Computed values

| Formula | Case | Functional | Remark | Activation free energy at 25 °C (largest rise from the reactants or any earlier minimum) [kJ mol⁻¹] | log10 of the Eyring rate constant per bond (s⁻¹) at 25 °C and 1 M etchant |
|---|---|---|---|---|---|
| aqueous cleavage, by acid hydrolysis with H$_{3}$O⁺, of the Hf-O bond of Hf(OH)$_{3}$-OSi(OH)$_{3}$ in a cluster model of hafnium silicate | 3 additional explicit water molecules, 1 M etchant, hydrolysis | LC-ωPBE-D3(BJ)/SMD//B3LYP-D4 | this method missed its lab check; the metal has fewer neighbors than in many solids, so may react far more easily than its film; the metal may hold too few waters; ωB97M-V's barriers on metals are below measured ones; forms with a further bridge, which can be much lower, were left out | 57.0 | 2.8 |